First-principles data

reaction of ZrCl4 with PH3 to form Zr(PH2)Cl3 and HCl in the gas phase / ωB97X-D3(BJ) / interatomic distance R(Zr-P) of the newly created bond in the first product: 2.53 Å / Zr–P Mayer bond order in the first product (new bond): 1.11 / q_Hirshfeld(Zr) in product 1: 0.58 e / interatomic distance R(H-Cl) of the newly created bond in the second product: 1.28 Å / Mayer bond index for the H-Cl bond formed in the second product: 0.99